First-principles data

trigonal TiPt4SSe9 (P3m1) by GFN1-xTB (tight binding) (remark: doubtful: it relaxed to a cell whose proportions differ from the given one's by over 8%) → theoretical energy gap 0.00 eV
tetragonal WGa2OF5 (I4mm) by PET-OMat-S (machine-learned potential) (remark: without LO-TO splitting) → highest phonon wavenumber at q = 0 (without LO–TO splitting) 864 cm^-1
tetragonal Ti6RuRh (I4/mmm) by DFT-HSE06 → formation enthalpy -0.48 eV/atom
Nb2Co3Cu (R-3m), +2% biaxial strain in the (10-10) plane, other dimensions held by DFT-r2SCAN → average nearest-neighbor distance 2.526 Å, shortest Nb–X distance (X in the first shell) 2.789 Å, d_max from Nb to its first coordination shell 2.962 Å
C14H30Cl2N4O8 (P1), at 3 GPa by DFT (LDA) → theoretical energy gap 4.24 eV
cubic RuIrCuZn (F-43m) by DFT (LDA) (remark: doubtful: the average over energy may be far from the value at the Fermi level itself, and can even change the other way) → D(E) averaged from about 0.2 eV below to about 0.2 eV above EF 0.918 states/eV per atom
tetragonal UAsTe (P4/nmm), biaxial ε∥ = +4.5%, (001) plane by DFT-r2SCAN (remark: doubtful; without LO-TO splitting) → highest phonon wavenumber at q = 0 (without LO–TO splitting) 168 cm^-1
cubic Rb3CoH6 (Fm-3m) by DFT-HSE06 → E_onset (α = 10 μm⁻¹) 5.258 eV, R(589 nm) 8.270 %, n(589 nm) 1.807, extinction coefficient κ (λ = 589 nm) 0.000, n(193 nm) 1.928, extinction coefficient κ (λ = 193 nm) 1.171
Ga6Al2P5Sb3 (R3m), -1.6% biaxial strain in the (11-20) plane by DFT-r2SCAN → out-of-plane strain normal to (11-20) 1.022 %
CoSb2-type iridium dinitride, under uniaxial strain of +1% in the [010] direction by DFT-PBEsol → me* 1.42 m_0
rhombohedral Sc4RhNi2Ga (R-3m) by DFT-r2SCAN → D(E) averaged from about 0.2 eV below to about 0.2 eV above EF 0.572 states/eV per atom
tetragonal K2MnCl4Br2 (I4/mmm), under uniaxial strain of -1.2% in the [001] direction by DFT-HSE06 → largest atomic spin magnetic moment 3.127 μ_B
ZnIn2GeO6 (P4/mmm) by DFT (LDA) → D(E) averaged from about 0.2 eV below to about 0.2 eV above EF 0.193 states/eV per atom
Nb5Fe4Au (P4/mmm) by DFT-r2SCAN (remark: doubtful) → GH 54.02 GPa, Young's modulus (Voigt–Reuss–Hill average) 146.8 GPa, C11 242.2 GPa, C12 128.0 GPa, C13 143.9 GPa, C33 241.0 GPa
tetragonal Ba2Au3In4Ga (P-4m2), biaxial ε∥ = -1%, (100) plane by PET-OMat-S (machine-learned potential) → average volume per atom 27.0 Å³ per atom
Y5AgSe8 (I-4) by vdW-DF2 → me* 1.11 m_0